Simulation summary

* Al3CuNiCo in P3m1: WC density of electronic states g(E) within roughly 0.2 eV on either side of the Fermi level 0.417 states/eV per atom
* GaHf2Sb3 in P-4m2: OFR2 density of electronic states g(E) within roughly 0.2 eV on either side of the Fermi level 0.359 states/eV per atom
* Pb3ZrHf2 in Cmmm: r²SCAN+rVV10 density of electronic states g(E) within roughly 0.2 eV on either side of the Fermi level 0.376 states/eV per atom
* Pd2NiTi in P4/mmm: DFT (LDA) density of electronic states g(E) within roughly 0.2 eV on either side of the Fermi level 0.488 states/eV per atom, mean Fermi velocity ⟨v_F⟩ 2.150 10⁵ m/s
* Zn5Sr in P6/mmm: vdW-DF2 (remark: doubtful) density of electronic states g(E) within roughly 0.2 eV on either side of the Fermi level 0.451 states/eV per atom
* IrTi2Si3 in P4/mmm: rev-vdW-DF2 density of electronic states g(E) within roughly 0.2 eV on either side of the Fermi level 0.531 states/eV per atom
* W3RuCN3 in P-6m2: HSE12 density of electronic states g(E) within roughly 0.2 eV on either side of the Fermi level 0.234 states/eV per atom
* NiAs-type titanium monoselenide, (11-20) in-plane biaxial strain of +2%: DFT-r2SCAN density of electronic states g(E) within roughly 0.2 eV on either side of the Fermi level 0.562 states/eV per atom, strain energy 8.917 meV atom⁻¹, average in-plane normal stress (+ tensile, − compressive) 4.387 GPa